Formula & Symmetry & Functional & Result \\
\hline
tetragonal LaMg2GaSn & I4mm, no. 107 & r2SCAN meta-GGA & minimum Ga–Sn interatomic distance 2.66 Å; minimum Mg–Ga interatomic distance 2.74 Å; minimum La–Sn interatomic distance 3.45 Å \\
orthorhombic W2CoRh5 & Amm2, no. 38 & r2SCAN meta-GGA & elastic constant C11 537 GPa; elastic constant C12 171 GPa; elastic constant C13 201 GPa; elastic constant C22 513 GPa; elastic constant C23 179 GPa; elastic constant C33 503 GPa \\
monoclinic Sr2CrPaS6 & P21/c, no. 14 & HSE06 hybrid DFT & theoretical bandgap 2.5 eV \\
LaRhZn11 & C2/m & r2SCAN meta-GGA & free-carrier plasma energy without interband screening 4.21 eV; lowest principal unscreened plasma frequency 3.55 eV; first (lowest) plasmon energy 12.57 eV; plasmonic FOM (−Re ε/Im ε) at 633 nm 0.25; solar absorptance at zero transmittance 33 %; visible light transmission (VLT) through a 10 nm film 19 % \\
tetragonal Ca2Pd4GeP3 & P-4m2, no. 115 & r2SCAN meta-GGA & calcium electric field gradient (Vzz) 0.85 ×10²¹ V/m²; asymmetry parameter of the electric field gradient at Ca 0.76; Ca quadrupolar coupling constant CQ (absolute value) 0.837 MHz; highest ν_NQR(Ca) 0.168 MHz; germanium electric field gradient (Vzz) -12.5 ×10²¹ V/m²; asymmetry parameter of the electric field gradient at Ge 0.00 \\
monoclinic C14H19N2O2 & Cc, no. 9 & r2SCAN+rVV10 & avg. Bader vol. (C) 9.3 Å^3; avg. Bader vol. (H) 6.7 Å^3; avg. Bader vol. (O) 16.8 Å^3; avg. Bader vol. (N) 11.3 Å^3 \\
monoclinic PbTi3O7 & P21/m, no. 11 & r2SCAN meta-GGA & electron effective mass along b 1.3 m₀; electron effective mass along the a axis 5.5 m₀ \\
cubic MnIrCuGa & F-43m, no. 216 & r2SCAN meta-GGA & size of the spin moment per manganese atom with spin-orbit interaction included 3.70 Bohr magnetons \\
rhombohedral SrNiCuGe & R3m, no. 160 & r2SCAN meta-GGA & ΔEf -0.4 eV per atom \\
U2Pu3O10 & C2/m & r2SCAN+U & minimum U–O interatomic distance 2.34 Å; minimum Pu–O interatomic distance 2.35 Å \\
hexagonal CsK4CuAs2 & P63/mmc, no. 194 & r2SCAN+rVV10 & in-plane (ab) electron effective mass 0.32 m₀; electron effective mass along c 0.19 m₀ \\
triclinic C28H36O2S4Si2 & P-1, no. 2 & r2SCAN+rVV10 shifted to the HSE06 gap & theoretical absorption onset energy minus bandgap 0.00 eV; direct optical absorption onset E_onset at 10 μm⁻¹ 0.68 eV; direct-transition absorption coefficient α(589 nm) 2.5 per μm; ideal solar conversion efficiency of a 0.5 micron thick PV cell without phonon-assisted absorption 21.7 % \\
rhombohedral Y3AgAl8 & R3m, no. 160 & r2SCAN meta-GGA & plasma frequency 3.01 eV; rms Fermi velocity ⟨v_F²⟩^(1/2) 3.68 ×10⁵ m/s; ρλ 21.5 ×10⁻¹⁶ Ω m²; smallest principal plasma frequency 2.41 eV; ωp,max 3.28 eV; ρ × λ (best axis) 18.7 ×10⁻¹⁶ Ω m² \\
hexagonal ordered Hf0.5Ti0.5Zn3 & P-6m2, no. 187 & r2SCAN meta-GGA & wavelength of the dip in R(λ) 500 nm; reflectance at the local minimum of the reflection spectrum 48 % \\
orthorhombic KGdTe2O8 & Cmcm, no. 63 & r2SCAN meta-GGA & m*h,a 1.3 m₀; m*h,b 2.4 m₀; c-axis hole effective mass 8.8 m₀ \\
tetragonal Y2ScAu3 & P4/mmm, no. 123 & r2SCAN meta-GGA & Im ε_inter at ħω = 0.5 eV 68; Im ε_inter at ħω = 0.75 eV 47; Im ε_inter at ħω = 1 eV 22; Im ε_inter at ħω = 1.25 eV 9.7; Im ε_inter at ħω = 1.5 eV 7.0; Im ε_inter at ħω = 2 eV 5.5 \\
monoclinic KCaMnCl6 & C2/c, no. 15 & r2SCAN+U+rVV10 & 3p-projected electron count per K site in the occupied bands 6.0; K 3p-band center vs. VBM (occupied states) -11.67 eV; 3d-projected electron count per Mn site in the occupied bands 5.0; Mn 3d-band center vs. VBM (occupied states) -3.80 eV; 3p-projected electron count per Cl site in the occupied bands 5.6; Cl 3p-band center vs. VBM (occupied states) -1.90 eV \\
orthorhombic Sr4Pt3P & Pmm2, no. 25 & r2SCAN meta-GGA & elastic constant C11 114 GPa; elastic constant C12 26.0 GPa; elastic constant C13 35.8 GPa; elastic constant C22 81.5 GPa; elastic constant C23 35.1 GPa; elastic constant C33 73.9 GPa \\
cubic TiCoPtZn & F-43m, no. 216 & r2SCAN meta-GGA & maximum sphere-projected spin moment 1.59 Bohr magnetons \\
trigonal CaAt2 & P-3m1, no. 164 & r2SCAN+rVV10 & volume 43 Å3/atom \\
monoclinic C6H20Cl4N4 & C2/m, no. 12 & r2SCAN+rVV10 & minimum H–N interatomic distance 1.04 Å; minimum C–H interatomic distance 1.09 Å; shortest C–C bond length 1.34 Å; minimum H–Cl interatomic distance 2.14 Å \\
trigonal Y2CuSiI2 & P3m1, no. 156 & r2SCAN+rVV10 & theoretical bandgap 0.0 eV \\
Mg2Rh3Ir3B4 & Pm & r2SCAN meta-GGA & density of states at the Fermi energy 0.18 per eV per atom \\
rhombohedral SrIrAl2 & R-3m, no. 166 & r2SCAN meta-GGA & minimum Ir–Al interatomic distance 2.52 Å; minimum Sr–Al interatomic distance 3.30 Å \\